Simulation summary

## AgCl (P63mc)
RPBE results
calculated smallest direct gap: 1.409 eV
experiment: AgCl (phase not stated): smallest direct gap = 5.46 eV (4.2 K, exciton peak plus binding energy, optical absorption)